First-principles data

Ti8C [Fm-3m, cubic], (100) surface plane
functional: DFT (r2SCAN)
surface formation energy: 1.78 J m-2

HgBaRbSb [P4/nmm, tetragonal], (100) surface plane
functional: DFT (r2SCAN)
surface formation energy: 0.35 J m-2

AlCr7O12 [R3], (10-14) surface
functional: r2SCAN+U
surface formation energy: 1.68 J m-2

Ca2MnAl3 [C2], (11-1) surface
functional: DFT (r2SCAN)
surface formation energy: 1.05 J m-2

titanium monohydride [Fm-3m, cubic], (111) surface plane
functional: DFT (r2SCAN)
surface formation energy: 1.66 J m-2

InMn2Li [F-43m, cubic], (110) surface plane
functional: DFT (r2SCAN)
surface formation energy: 1.14 J m-2

BaCaSi [P-62m], (10-11) surface
functional: DFT (r2SCAN)
surface formation energy: 0.60 J m-2

Ga6CdGeAs8 [Imm2, orthorhombic], (031) surface plane
functional: DFT (r2SCAN)
surface formation energy: 0.75 J m-2

Mn2Be2Zn2Ba2As2Te5 [I-4m2, tetragonal], (116) surface plane
functional: r2SCAN+rVV10
remark: perhaps lowered by a distortion
surface formation energy: 0.77 J m-2

Fe7Ge [Im-3m, cubic], (110) surface plane
functional: r2SCAN+rVV10
surface formation energy: 2.52 J m-2

IrGa2O6 [P321, trigonal], (10-11) surface plane
functional: DFT (r2SCAN)
surface formation energy: 0.99 J m-2

ScCoPdSn [P4/nmm], (100) surface
functional: DFT (r2SCAN)
surface formation energy: 1.43 J m-2

4H-germanium, (11-20) surface plane
functional: DFT (r2SCAN)
surface formation energy: 1.11 J m-2
measured: Ge (Fd-3m): surface energy 1.06 J/m² ({111} implied)

Cr2TiZrGe2 [P21/m, monoclinic], (10-1) surface plane
functional: DFT (r2SCAN)
surface formation energy: 1.89 J m-2

BiInAu4Cs4 [I-4, tetragonal], (110) surface plane
functional: DFT (r2SCAN)
remark: perhaps lowered by a distortion
surface formation energy: 0.23 J m-2

FeMnB [Ima2, orthorhombic], (233) surface plane
functional: DFT (r2SCAN)
surface formation energy: 2.59 J m-2

SnTlPm2Li3 [R3m, rhombohedral], (0001) surface plane
functional: DFT (r2SCAN)
surface formation energy: 0.88 J m-2

CaSiO3 [I4/mcm], (114) surface
functional: DFT (r2SCAN)
surface formation energy: 0.89 J m-2

Fe3Mn [Pm-3m, cubic], (221) surface plane
functional: DFT (r2SCAN)
surface formation energy: 2.45 J m-2

Mn2MoC [Pnma, orthorhombic], (001) surface plane
functional: DFT (r2SCAN)
surface formation energy: 2.33 J m-2

AlBe5Ni12Si6 [P3, trigonal], (01-12) surface plane, ISPIN = 1
functional: DFT (r2SCAN)
surface formation energy: 2.19 J m-2

LiFeSe2 [P3m1], (10-12) surface
functional: r2SCAN+rVV10
remark: may be polar
surface formation energy: 0.26 J m-2

GeO2 [I41/amd], (112) surface
functional: DFT (r2SCAN)
surface formation energy: 1.20 J m-2

Cs14(Te3)(PO4)4 [P1], (010) surface
functional: DFT (r2SCAN)
surface formation energy: 0.19 J m-2

CoRe3 [Pm-3n, cubic], (310) surface plane, ISPIN = 1
functional: DFT-PBEsol
surface formation energy: 3.54 J m-2

Ga3PtZr4 [Amm2, orthorhombic], (104) surface plane
functional: DFT (r2SCAN)
surface formation energy: 1.82 J m-2

Li8Au [I4/mmm], (100) surface
functional: DFT (r2SCAN)
surface formation energy: 0.52 J m-2

Be13Si3B6C2 [P1, triclinic], (1-12) surface plane
functional: DFT (r2SCAN)
surface formation energy: 1.53 J m-2

lanthanum tantalum oxynitride [I212121, orthorhombic], (010) surface plane
functional: r2SCAN+rVV10
surface formation energy: 1.72 J m-2

As7Te7Cl6F [R3, rhombohedral], (0001) surface plane
functional: r2SCAN+rVV10
surface formation energy: 0.25 J m-2

Fe4NaN4 [I4/m, tetragonal], (110) surface plane
functional: DFT (r2SCAN)
surface formation energy: 0.91 J m-2

Zn2Ru4Fe2Mo2TiSb [I4/mmm, tetragonal], (102) surface plane
functional: DFT (r2SCAN)
surface formation energy: 2.27 J m-2